At the LDA on r2SCAN+rVV10 geometries level, a polar o-phase (Pca21) HfO2 (100) film with 6 layers of metal ions and vacuum on both sides (polar axis c, with 1 H2O taken up on each face per 25 Å² cell) (remark: the same calculation in r2SCAN+rVV10 missed its lab check) shows a specific surface energy (mean of both faces, relative to the crystal and free H2O at 0 K) of 0.31 J m-2 and an adsorption energy per H2O relative to the bare film (negative if favorable) of -2.524 eV. At the harmonic transition-state theory on optB88-vdW//rev-vdW-DF2 level, *CHOH → *COH + *H over Ru(0001) (remark: the same calculation in rev-vdW-DF2 missed its lab check on barriers; the saddle is mainly another motion than the bond's breaking) shows a 200 °C forward rate constant, log10(k/s⁻¹) of 11.2, a 300 °C forward rate constant, log10(k/s⁻¹) of 11.6, a 400 °C forward rate constant, log10(k/s⁻¹) of 11.8 and a 300 °C reverse rate constant per site at unit coverages, log10(k/s⁻¹) of 2.3. At the PBEsol ΔSCF on r2SCAN+rVV10 geometries level, a Si atom (in F3Si; bonded to 3 F, and to O of the surface) of reacted SiF4 (split into F3Si (on O) and F (on Si)) on surface of dried amorphous SiO2, with exposed Si atoms under strain and 1.4 free OH per square nanometre (coverage 0.69 per nm²) (remark: not checked against measurements; one small patch, and a learned potential made the glass; the surface is metastable, as it has a lower form; other products may be lower) shows a Si 2p3/2 BE shift from Si with 4 bonded F neighbors in SiF4 vapor of -1.37 eV. According to r2SCAN+rVV10//rev-vdW-DF2, CH2CH(CH)O* + O* → CH2CH(C)O* + OH* on Mo(111) (remark: the same calculation in rev-vdW-DF2 missed its lab check) has an activation energy Ea (reference: reactants adsorbed separately) of 1.17 eV. At the rev-vdW-DF2 level, the dissociation step *CH3C(CH3)(O)NC(CH3)N → *CH3C(CH3)O + *CH3C(N)N on the (111) facet of Cu shows a length of the breaking N-C bond in the transition state of 2.28 Å, an imaginary frequency of the transition state (magnitude, rigid slab) of 138 cm-1, a net Bader charge of the adsorbate at the transition state of -1.39 e and a ZPE(TS) − ZPE(reactant state) of -0.08 eV. At the HSE06 on r2SCAN geometries level, an O atom (bonded to 4 In at 2.07 to 2.41 Å) in a-InGaZnO4 model prepared by cooling at 270 K/ps (defect-free, quenched sample 7) (remark: such values missed their lab check; a learned potential made the glass) shows a nuclear quadrupole coupling constant C_Q of ¹⁷O of -3.29 MHz. According to RPBE//rev-vdW-DF2, the reaction TiBr4(g) + 3 Al(CH3)3(g) → Al3Ti(s) + 5/2 C2H6(g) + 4 CH3Br(g) (remark: this method missed its lab check, putting depositions too far uphill) has a ZPE-uncorrected reaction energy (electronic energies only) of 2.30 eV, a reaction free energy ΔG(T = 200 °C, pi = 1 bar for each gas) of 2.02 eV, a reaction free energy ΔG(T = 300 °C, pi = 1 bar for each gas) of 1.91 eV and a reaction free energy ΔG(T = 400 °C, pi = 1 bar for each gas) of 1.82 eV. According to rev-vdW-DF2, an ordered monolayer of the silanetriol C18H40O3Si (O-H* + R-Si(OH)3 → O-Si(OH)2R* + H2O, R = octadecyl) on 4H-SiC(0001), with one OH on each top Si atom (4.88 molecules per nm², 2 per cell) (remark: this kind of calculation missed its lab check; on the hexagonally stacked one of this polytype's two terraces; such tilts were far too large; the silanes aren't cross-linked) has an average tail tilt angle from the surface normal of 28.5 °.